Calculated properties

Crystal; Space group; Method; Bulk modulus B_0 [GPa]
ZrCuGa5; P4/mmm; DFT (r2SCAN); 98
YBiS3; No. 11; r2SCAN+rVV10; 35
Zr2NiGeSi; C2/m; DFT (r2SCAN); 157
NiRhZnIn; Pmmm; DFT (r2SCAN); 165
Mn3Ti(PO4)4; No. 6; r2SCAN+U; 47
NbWAl6; No. 123; DFT (r2SCAN); 147
double perovskite Ba2CaWO6; No. 225; DFT (r2SCAN); 125
Sc3SiN; No. 221; DFT (r2SCAN); 125
Fe2Co; No. 164; DFT (r2SCAN); 198
ScHCl; R-3m; r2SCAN+rVV10; 41
ZnScAlO4; No. 74; DFT (r2SCAN); 181
W4O4(PO4)5; No. 9; r2SCAN+U; 55
Fe2Ni3Zn; No. 123; DFT (r2SCAN); 184
Y3AlO; Cmcm; DFT (r2SCAN); 81
Bi3GaS6; No. 36; r2SCAN+rVV10; 61
Hf2NbTe2; No. 139; r2SCAN+rVV10; 59